Simulation summary

| crystal | space group | system | theory | remark | result |
|---|---|---|---|---|---|
| ScAl₂ | Fd3̄m | free-standing (110) nanofilm (thickness 1.69 nm), 13 atomic planes, both outermost planes Al, [001] transport at 300 K | PBEsol on rescaled r²SCAN geometries | not checked against measurements | ballistic conductance per unit width at E − EF = -0.2 eV 10.6 G₀/nm; ballistic conductance per unit width at E − EF = -0.1 eV 8.84 G₀/nm; ballistic conductance per unit width at E − EF = +0.1 eV 8.09 G₀/nm; ballistic conductance per unit width at E − EF = +0.2 eV 8.10 G₀/nm |
| Ta₂N | P3̄m1 | free-standing (011̄1) nanofilm (thickness 1.87 nm), 24-atomic-layer slab, both surfaces Ta-terminated, unrelaxed spacing of 0.18 Å to the subsurface N layer, T = 300 K, transport along [112̄3̄] | PBEsol on rescaled r²SCAN geometries | not checked against measurements | ballistic conductance per unit width at E − EF = -0.2 eV 10.9 G₀/nm; ballistic conductance per unit width at E − EF = -0.1 eV 12.1 G₀/nm; ballistic conductance per unit width at E − EF = +0.1 eV 15.0 G₀/nm; ballistic conductance per unit width at E − EF = +0.2 eV 16.0 G₀/nm |
| Os | P6₃/mmc | free-standing (0001) nanofilm (thickness 0.65 nm), 3 atomic layers thick, top surface covered by an ordered fluorine overlayer at 7.7 atoms nm⁻², T = 300 K, current ∥ [11̄00] | RPBE on rescaled r²SCAN geometries | not checked against measurements | width-normalized ballistic conductance 9.34 G₀/nm; ballistic conductance per unit area 1.11 ×10¹⁵ S/m²; conductance per unit cross section relative to bulk in the ballistic limit 0.991; electrical conductivity normalized to the bulk value for the same constant relaxation time 0.888; ballistic conductance relative to the clean film along the same crystal direction 0.769 |
| Os2Al3 | I4/mmm | free-standing 0.88 nm thick (110) film, 4 atomic layers, 300 K, current along [1-1-1] | RPBE on rescaled r²SCAN geometries | not checked against measurements | width-normalized ballistic conductance 6.09 G₀/nm; ballistic conductance per unit area 0.530 ×10¹⁵ S/m²; conductance per unit cross section relative to bulk in the ballistic limit 1.77; electrical conductivity normalized to the bulk value for the same constant relaxation time 1.34 |